orthorhombic yttrium chromite was studied in r²SCAN+U (remark: without scattering by spins), where its r2SCAN+U phonon thermal conductivity in the a direction at 600 K from Boltzmann transport theory equals 4.67 W m⁻¹ K⁻¹, its κ_lat,b (600 K, BTE, r²SCAN+U) equals 4.58 W m⁻¹ K⁻¹, its κL along c at 600 K (r2SCAN+U, phonon BTE) equals 4.70 W m⁻¹ K⁻¹, its largest eigenvalue of κ_lat (r2SCAN+U, phonon BTE, T = 600 K) equals 4.70 W m⁻¹ K⁻¹ and its r2SCAN+U BTE mean phonon thermal conductivity at 600 K neglecting phonon-isotope scattering equals 4.66 W m⁻¹ K⁻¹.
Within r²SCAN+rVV10, PrVO4 [I41/amd] is found to have a ρ of 4.82 g/cc and an energy relative to competing phases of -233 meV per atom. In experiments on PrVO4 (I41/amd), the density is 4820 kg/m³.
Within DFT-r2SCAN, TiNbRe2 [Fm-3m] is found to have a bulk modulus K of 261 GPa.
Within DFT-r2SCAN, the Fe2CuGe2 (010) surface [Pmma] is found to have a surface formation energy of 1.45 J/m2.
Within r²SCAN with independent particles and HSE06's gap, at long wavelengths, scandium dioxide (ScO2) [C2/m] is found to have an independent-particle birefringence Δn in the long-wavelength limit of 0.172 and an independent-particle refractive index in the long-wavelength limit of 2.01.
Within DFT-r2SCAN, the (10-1) surface of La5Pt2O12 [C2/m] is found to have a surface formation energy of 0.97 J/m2.
Within r²SCAN+rVV10, the (001) surface of LuYO2(O2) [Cm] is found to have a surface formation energy of 1.32 J/m2.
Ag2CuCoO4 [P2/m] was studied in r²SCAN+U+rVV10, where its bulk modulus K equals 176 GPa.
Within anisotropic Eliashberg theory in PBEsol, InSb2Te4 [R-3m] is found to have an anisotropic Eliashberg Tc of 5.0 K.
ditungsten nitride (W2N) [P6_3/mmc] was studied in DFT-r2SCAN, where its heat of formation equals -0.25 eV atom⁻¹. When W2N (Fm-3m) is measured, the formation enthalpy is -17 kcal/mol, or -0.246 eV/atom (298 K).
Within r²SCAN+rVV10, Ag4HfTe4 [I-42m] is found to have a net spin moment of 0.00 μB/atom.
rutile germanium dioxide [P4_2/mnm] was studied in r²SCAN, without spin-orbit coupling, over all directions, where its CBM effective mass equals 0.28 mₑ.